DFT results

Task: estimate the LDA result for Mg-doped, O-deficient anatase TiO₂ (2 Mg_Ti + 2 V_O in 8 f.u.) (fully optimized lattice, most stable atomic arrangement found) (remark: the same calculation in r2SCAN+rVV10 missed its lab check; the rutile cell is probably only metastable; the anatase cell is probably only metastable; the anatase cell is partly reconstructed; these methods wrongly put other TiO2 phases below rutile).
Answer: relative phase energy E − E(rutile) -204.4 meV per formula unit

Q: What does RPBE//rev-vdW-DF2 give for MoO₂Cl₂(a) → MoOCl₂(a) + O(a) on the Mo(110) surface with a preadsorbed hydrogen density of 5.3 atoms/nm² (slab area 1.12 × 10⁻¹⁴ cm² per cell)?
A: The E_TS − E(gas-phase reactant) is -2.63 eV and the ΔE_a,app (covered − clean), with gas-phase reference states is 0.18 eV.

Task: estimate the scalar-relativistic PBE0 result for an isolated neutral Ca–Xe atom pair (CM-frame energies, classical scattering off the repulsive wall of the lowest electronic state found) (remark: not checked against measurements).
Answer: momentum-transfer cross section at 100 eV 5.30 Å², momentum-transfer cross section at 300 eV 3.04 Å², momentum-transfer cross section at 1000 eV 1.48 Å² and momentum-transfer cross section at 3000 eV 0.733 Å²

Task: estimate the HSE06 result for an interstitial B atom in c-Si (charge 0, spin 1/2, about Cs symmetry, nucleus: Si with 4 Si at 2.35 to 2.36 Å, 5.61 Å from the atom with the most spin, mean of 2 alike) (remark: this charge is never the stable one).
Answer: local spin population from Voronoi analysis 0.021 electrons, s-projected spin magnetization within the atom's PAW sphere 0.003 electrons and p-orbital spin population in the atom's PAW sphere 0.006 electrons

Q: What does r²SCAN-D4/SMD//B3LYP-D4 give for the aqueous oxidation of the Si-Si bond of Si(SiH3)(OH)2-SiH3 (a cluster model of silicon) by H2O2 with F⁻ (3 extra explicit H2O, preassociated etchant at 1 mol/L, multistep oxidation) (remark: this method missed its lab check)?
A: The free energy of the pre-reaction complex with respect to the isolated reactants at 25 °C is 2.0 kJ/mol, the Gibbs free energy change for forming the intermediate adduct from the separated reactants at 25 °C is 44.5 kJ/mol, the relative free energy ΔG of transition state 2 (2 H transfers accompanying Si–O formation and rupture of Si–Si and O–O) at 25 °C with the separated reactants taken as zero is 20.6 kJ/mol and the relative free energy of the product complex (PC) at 25 °C, with the sum of the isolated reactants set to zero is -536.4 kJ/mol.

Task: estimate the rev-vdW-DF2 result for an ordered monolayer of the phosphonic acid C12H11O3P (R-PO(OH)2 → RPO3H* + ½ H2, R = biphenyl-4-yl) on bare Cu(100) (4.51 molecules per nm², 2 per cell).
Answer: mean number of adsorbate–substrate bonds 3 per molecule and average O(molecule)–Cu(surface) bond distance 2.13 Å

Task: estimate the ωB97M-V/SMD//B3LYP-D4 result for the fourth transition state in the aqueous cleavage of the Si-O bond of SiF3-OSiH3 (a cluster model of SiO2) by HO2⁻ (keeping its O-O bond) (3 further explicit waters, etchant at 1 mol/L, associative path; at this point: 3 H transfers).
Answer: Si-O WBO (bond to leaving group) 0.49, IAO atomic charge at the Si centre 1.91 e and IAO-derived partial atomic charge on the O being displaced -0.99 e

Task: estimate the HSE06 ΔSCF on r²SCAN+rVV10 geometries result for a C atom (in C2H6Ga; bonded to 3 H and Ga; one of 2 alike) of reacted GaMe3 (split into C2H6Ga (on O) and CH3 (on Ga)) on amorphous InGaZnO₄ with a surface OH density of 6.9 nm⁻² (surface coverage 0.86 nm⁻²) (remark: its lab check passed, but had no case like this; one small patch, and a learned potential made the glass; the surface is metastable, as it has a lower form; other products may be lower).
Answer: C 1s core ionization energy (relative to the vacuum level of the surface with no adsorbate, calibrated using one experimental peak) 288.61 eV

Task: estimate the r²SCAN result for an O atom (bonded to 2 In and 2 Ga; 2.86 Å from the defect) at an O vacancy holding two H (charge 0; as two H on metals; the missing O was bonded to 3 In and 1 Zn; nearest metals Zn at 2.1 Å, In at 2.2 Å, In at 2.3 Å, In at 2.5 Å and Zn at 3.1 Å) in a-InGaZnO (In:Ga:Zn = 4:2:3) (remark: not checked against measurements; a learned potential made the glass; with the core hole its sign may differ).
Answer: O 1s BE shift (initial state only) vs. mean O BE of the defect-free film 0.51 eV and ΔE_B(O 1s, initial state) with respect to the same site in the defect-free cell 0.31 eV

Q: What does HSE06 on r²SCAN geometries give for a Ga atom (bonded to 5 O at 1.89 to 2.06 Å) in amorphous In-Ga-Zn oxide (In:Ga:Zn = 1:3:2) (defect-free, quenched sample 1) (remark: such values missed their lab check; a learned potential made the glass)?
A: The ⁷¹Ga QCC (C_Q) is 15.6 MHz.

Q: What does r²SCAN give for heavily lanthanum-doped ZnO (P63mc, 6.25% of the zinc replaced, 2.6×10²¹ dopant atoms/cm³) (neutral dopants arranged periodically, fixed undoped r2SCAN cell, without spin-orbit interaction) (remark: not checked against measurements)?
A: The shift caused by doping in the lowest of the levels split from the top of the valence band is -0.573 eV, the spectral weight of the lowest VBM-derived level is 9 %, the dopant-induced energy shift of the second-lowest-lying state split from the valence-band edge is 0.043 eV and the VBM spectral weight (second split component from the bottom) is 74 %.

Q: What does r²SCAN+rVV10 give for single Sn atom on freestanding 1T-SnS₂ monolayer with one S vacancy in the top S layer (adsorption from the upper side, relaxed)?
A: The net Bader charge of Sn is 0.80 e, the Hirshfeld magnetic moment of Sn is 0.00 μB, the total spin moment M_tot is 0 μB, the shortest Sn–S interatomic distance is 2.62 Å and the shortest Sn–Sn interatomic distance is 2.85 Å.

Task: estimate the r²SCAN ΔSCF on r²SCAN+rVV10 geometries result for a C atom (in a molecule with no bond to the surface; bonded to 2 H, O and C) of intact adsorbed EtOH on amorphous SiO₂ with a surface OH density of 4.1 nm⁻² (surface coverage 0.69 nm⁻²) (remark: its lab check passed, but had no case like this; one small patch, and a learned potential made the glass; the surface is metastable, as it has a lower form).
Answer: C 1s core ionization energy (relative to the vacuum level of the surface with no adsorbate, calibrated using one experimental peak) 292.15 eV

Q: What does scalar-relativistic r²SCAN give for an isolated pair of neutral Si and Co atoms (lowest electronic state found, spin-unrestricted)?
A: The ⟨S**2⟩ at r = 1.8 Å is 1.08 and the ⟨S**2⟩ at r = 2 Å is 1.49.

Task: estimate the r²SCAN result for Sr on Hf's site in monoclinic HfO2 [P21/c] (net spin 0 μB at charge 0 and 1 μB at charge -1, in a metastable form at charge -1) (remark: one charge is never the lowest (negative U); one vibration describes it poorly; such values missed their lab check).
Answer: ħΩ (charge 0, 0/-1 configuration coordinate) 50 meV, S (q = -1, from the q = 0 geometry) 110 and ħΩ (charge -1, 0/-1 configuration coordinate) 35 meV

Task: estimate the optB88-vdW//rev-vdW-DF2 result for the reaction Ni(tmeda)* → Ni* + tmeda* on Al/Ni-terminated NiAl(110) (tmeda: tetramethylethylenediamine) (remark: the same calculation in rev-vdW-DF2 missed its lab check; DFT didn't follow the whole path).
Answer: E_a from the adsorbed reactant 0.92 eV

Q: What does rev-vdW-DF2 on r²SCAN+rVV10 geometries give for the reaction Hf-N + H2O → Hf-OH + H-N of one molecule with one Hf-N bond in amorphous Hf2Si2O5N2 (at one 2.12 Å bond picked as typical, with the attacked Hf bonded to 3 O and 2 N, and the leaving N to 1 Si and 2 Hf at angles of 99° and 135° to the bond) (remark: not checked against measurements; a learned potential made the glass; the search is unsure in glasses with a metal)?
A: The reactant complex energy with respect to the isolated molecule and the empty glass is 0.40 eV.

Task: estimate the LDA result for aluminum–yttrium co-doped tetragonal HfO₂ (P42/nmc), on 6.25% and 6.25% of cation sites respectively, with 3.12% of O sites vacant as compensation (fully relaxed Hf₂₈Al₂Y₂O₆₂ supercell, one special quasi-random structure) (remark: not checked against measurements; the tetragonal cell is distorted, and is tetragonal only on average).
Answer: smallest pseudocubic lattice constant 5.031 Å, intermediate edge length of the pseudocubic cell 5.036 Å and largest pseudocubic lattice parameter 5.081 Å

Task: estimate the scalar-relativistic r²SCAN result for an isolated neutral Ne–Au atom pair (best candidate found for the electronic ground state).
Answer: energy spacing of the two most stable electronic configurations identified at an interatomic distance of 0.25 Å 0.65 eV, energy spacing of the two most stable electronic configurations identified at an interatomic distance of 0.3 Å 0.12 eV, energy spacing of the two most stable electronic configurations identified at an interatomic distance of 0.35 Å 0.66 eV, energy spacing of the two most stable electronic configurations identified at an interatomic distance of 0.4 Å 0.34 eV, energy spacing of the two most stable electronic configurations identified at an interatomic distance of 0.6 Å 0.90 eV and energy spacing of the two most stable electronic configurations identified at an interatomic distance of 0.7 Å 0.87 eV

Q: What does rev-vdW-DF2 give for solid Cu(thd)2 (molecular crystal, space group P21/c, Z = 2 in the primitive cell) (remark: this method missed its lab check on differences between like compounds; this functional's sublimation energies depend on the pseudopotentials)?
A: The vibrationless sublimation energy Δ_subE at 0 K is 148.9 kJ/mol, the molar sublimation enthalpy Δ_subH_m(298 K) is 145.6 kJ/mol, the static sublimation energy without molecular relaxation is 149.8 kJ/mol and the energy change on relaxing an isolated molecule from its crystal geometry is -0.9 kJ/mol.

Q: What does ωB97M-V/SMD//B3LYP-D4 give for the first intermediate in the aqueous cleavage of the Si-O bond of Si(OH)F2-OSiH3 (a cluster model of SiO2) by water (helped by acetic acid) (3 further explicit waters, etchant at 1 mol/L, associative path; at this point: adduct)?
A: The Si-O WBO (bond to leaving group) is 0.70, the IAO atomic charge at the Si centre is 1.98 e and the IAO-derived partial atomic charge on the O being displaced is -1.03 e.

Task: estimate the PBE0-D3(BJ) result for gaseous Sc(NCO)3.
Answer: Sc-L bond length (L bound through N) 1.977 Å, intrinsic atomic orbital (IAO) charge of the central Sc atom 1.51 e and Bader charge of the central Sc atom 2.13 e

Task: estimate the optB88-vdW on rev-vdW-DF2 geometries result for an ordered monolayer of the phosphonic acid C12H27O3P (R-PO(OH)2 → RPO3* + H2, R = dodecyl) on bare Ru(0001) (3.97 molecules per nm², 1 per cell) (remark: this kind of calculation missed its lab check; such changes were mostly too negative; noisy by about 0.05 eV).
Answer: work function shift relative to the uncoated surface -1.10 eV

Task: estimate the r²SCAN+rVV10 with PBEsol's Born charges and ε∞ result for an anatase cell of 16 TiO₂ units in which fluorine replaces 4 of the oxygen atoms and 1 titanium atom is missing (stress-free C2 cell, most stable atomic arrangement found, axes from the ideal anatase lattice (a ≤ b), evaluated for a single domain at 0 K with strain clamped) (remark: this method missed its lab check).
Answer: b-axis large-signal dielectric constant κ for a ±1 MV/cm field swing 55.5, induced polarization along b at 1 MV/cm (stiffer sense) 4.70 μC/cm², W_st (1 MV/cm, E ∥ b, stiffer sense) 2.32 J/cm³, induced polarization ΔP at E = 1 MV/cm in the more polarizable sense of b 4.94 μC/cm² and stored energy density at 1 MV/cm along the b axis for the softer field polarity 2.47 J/cm³

Q: What does B2GP-PLYP-D3(BJ)//ωB97X-D3(BJ) give for gaseous IrI4 (name: iridium tetraiodide) (remark: not checked against measurements; probably a little low, as the bonds to iodine come out too short)?
A: The vertical electron affinity is 3.17 eV.

Task: estimate the RPBE ΔSCF on r²SCAN+rVV10 geometries result for a surface Si atom (bonded to 3 Co and 3 Si, and to Cl of the adsorbate; 0.1 Å below the adsorbate-free surface's top heavy atom) beside reacted SiMe2Cl2 (split into C2H6ClSi (on Co) and Cl (on Co and Si)) on clean CoSi₂(111) with the surface stacking sequence Si/Co/Si (surface coverage 0.91 nm⁻²) (remark: its lab check passed, but had no case like this; other products may be lower).
Answer: Si 2p3/2 BE (vs. E_F, one-point calibration to experiment) 99.58 eV and XPS chemical shift of Si 2p3/2 from the substrate component 0.08 eV

Task: estimate the HSE06 (relaxed in HSE06) result for a-In₂O₃:F_i (at a site where it rests at charge -1 as a fluoride ion, with F bonded to In at 2.24 Å, In at 2.40 Å, In at 2.41 Å, In at 2.58 Å, Fermi level at the conduction band minimum, against ½F2) (remark: a learned potential made the glass; not checked against measurements; one site in one model).
Answer: defect formation energy, q = -1 -3.32 eV

Task: estimate the r²SCAN result for S substituting for Si at the metastable form of the coincidence interface of Si-terminated NiSi2(111) with O-terminated α-quartz SiO2(0001) (most energetically favourable site, 1 impurity atom per 0.88 nm², cell matching 7:4, misorientation 19.1°, strain on SiO₂ 2.4%/2.4%) (remark: an idealized interface, with no sites tried inside the SiO2; the partner has distorted; the clean interface may be only metastable; the two sides sheared, so it depends on the coverage).
Answer: shortest S-Si distance from the solute 2.13 Å, shortest S-O distance from the solute 2.89 Å, Bader charge on the S solute atom -1.36 e and atomic volume of the S solute (Voronoi) 20.1 Å^3

Q: What does HSE06 give for Mg and Si co-doped wurtzite GaN (4.17% and 4.17% of cation sites, respectively) (fully relaxed Ga₄₄Mg₂Si₂N₄₈ supercell, one special quasi-random structure) (remark: the same calculation in r2SCAN+rVV10 missed its lab check)?
A: The ε∞ (E ⊥ c) is 5.00 and the high-frequency dielectric constant parallel to the c axis is 5.14.

Q: What does r²SCAN+rVV10 give for the reaction Si-CH3 + HF → Si-F + CH4 of one molecule with one Si-CH3 bond in carbon-doped oxide (SiCOH) with one CH3 for every three Si (amorphous Si₃₀C₁₀O₅₅H₃₀ model) (pre-reactive complex, one typical scissile bond (1.83 Å), attack at Si bearing 3 O and 1 C, leaving-group C attached to 3 H and 1 Si at 110°, 111° and 112° to the scissile bond) (remark: the glass is a bond-switching model)?
A: The Bader effective charge of the Si being attacked is 3.15 e, the net atomic charge of the leaving C from Bader analysis is -0.76 e, the atoms-in-molecules (AIM) net charge of the molecule's fluorine is -0.79 e and the net atomic charge of the transferred H from Bader analysis is 0.75 e.

Q: What does transition-state theory on optB88-vdW//r²SCAN+rVV10 give for the reaction [C5H7O2]* + Mo(C6H6)2 → [C5H7O2]Mo(C6H6)* + C6H6 at a full inhibitor layer of acetylacetone (enol) (bound by Hacac → C5H7O2* + ½ H2; 3.4 per nm²), less one molecule per cell, on bare TiN(100) (1.78 nm² cell, gas at 10 Pa) (remark: not checked against measurements; with estimated vibrations)?
A: The Arrhenius activation energy for desorption of the gaseous product at 250 °C is 0.44 eV and the common logarithm of k_des in s⁻¹ for the volatile product at 250 °C is 11.6.

Q: What does r²SCAN+rVV10 + transition-state theory with a kT/h prefactor give for non-defect Si–Si bond near the interface of Si(001) covered by Si₄O₅N₂ (0.1 Å into the amorphous Si4O5N2 from interface 2, total charge 0, reaction: Si-Si + H2 → Si-H + H-Si) (remark: one path at one site in one model; more than one step, with one saddle converged; not checked against measurements)?
A: The log10(k_forward [s⁻¹]), ZPE included, at 125 °C is -12.9, the log10(k_forward [s⁻¹]), ZPE included, at 400 °C is -2.1, the log10 k_−1 (k_−1 in s⁻¹, reverse step, ZPE-corrected) at 125 °C is 2.9 and the log10 k_−1 (k_−1 in s⁻¹, reverse step, ZPE-corrected) at 400 °C is 7.2.